{"formula": "Se₂Te₂TiZr", "case": "two-dimensional crystal", "xc": "HSE06 hybrid DFT", "calculated energy of the lowest unoccupied state relative to the highest occupied state [eV]": 0.046}
{"formula": "BBe₂F₂KO₃", "sg": "R32, #155", "case": "Ba_K center, 1-in-4 replacement", "xc": "r2SCAN meta-GGA", "remark": "doubtful: two programs disagree under PBEsol", "average distance from the dopant site to its 6 nearest neighbors [Å]": 2.706}